Task: estimate the r²SCAN+rVV10 on r²SCAN geometries result for brittle cleavage along a (10-10) sheet of B solutes occupying N lattice sites in hexagonal TaN in P-6m2 (WC-type lattice, B density 2.95 nm⁻² or 1 in 4 primitive plane cells, charge-neutral cell, cut between atomic layers 1.70 Å apart, exposing N on one side and Ta on the other) (remark: not checked against measurements; r2SCAN probably overstates the clean faces' magnetism; the clean faces are a reconstruction, which may need heat to form).
Answer: change in relaxed work of separation per B atom (bulk-to-surface segregation energy, negative if embrittling) -0.10 eV, relative change in relaxed W<sub>sep</sub> vs. the pure crystal -0.9 % and relaxed W<sub>sep</sub> (total for the two surfaces) 4.89 J/m2